Computed values

With r²SCAN, we obtain for ScCsS2 in C2/c a bulk elastic modulus of 24 GPa.